* trigonal K1 Mn1 O6 Os1 (No. 149): r2SCAN atomisation energy per atom including spin-orbit effects 4.75 eV/atom
* tetragonal Co1 Hf1 In5 (No. 123): r2SCAN ΔEf -0.07 eV/atom
* orthorhombic Cl1 La4 P3 (No. 65): r2SCAN+rVV10 Drude plasma energy ħΩ_p 3.66 eV, vF,rms 5.99 ×10⁵ m/s, figure of merit ρ0λ 23.1 ×10⁻¹⁶ Ω m², lowest Drude plasma frequency 3.38 eV, ωp,max 3.80 eV, electrical resistivity times electron mean free path (ρ·λ) for transport along the best axis 21.4 ×10⁻¹⁶ Ω m²
* monoclinic Ba2 Fe2 Li1 N3 (No. 15): r2SCAN abs(CQ) for Ba 61.7 MHz, max. NQR freq. (Ba) 31.3 MHz, principal EFG component Vzz at the Fe site 9.76 ×10²¹ V/m², asymmetry parameter of the electric field gradient at Fe 0.72
* orthorhombic Cu2 Y1 Zn1 (No. 62): r2SCAN product of resistivity and electron mean free path along the least favourable axis 34.5 ×10⁻¹⁶ Ω m²
* Mn3ZnN antiperovskite: r2SCAN interband contribution to ε2 at 3 eV 11, interband contribution to ε2 at 5 eV 8.8
* tetragonal Ac2 H1 N1 Te1 (No. 119): r2SCAN principal EFG component Vzz at the H site 0.00 ×10²¹ V/m², principal EFG component Vzz at the Te site 3.74 ×10²¹ V/m², asymmetry parameter of the electric field gradient at Te 0.00
* FeIr3 (Cmmm): r2SCAN nearest-neighbour Fe–Ir distance 2.68 Å, dNN(Ir–Ir) 2.68 Å
* monoclinic Ga2 La6 N1 (No. 12): r2SCAN atomic volume 28.6 A^3/atom
* monoclinic Ag1 I1 N1 (No. 14): r2SCAN+rVV10 dNN(N–N) 1.09 Å, nearest-neighbour Ag–I distance 2.79 Å
* monoclinic Br6 Li4 Mg1 (No. 9): r2SCAN+rVV10 computed lowest direct bandgap 5.07 eV
* leningradite PbCu3V2O8Cl2: r2SCAN magnetic moment per atom 0.00 μB/atom